DFT results

Task: estimate the DFT (r2SCAN) result for ordered NiGe0.5Si0.5 (Pmc2_1).
Answer: average DOS within approximately ±0.2 eV of the Fermi level 0.266 states/eV per atom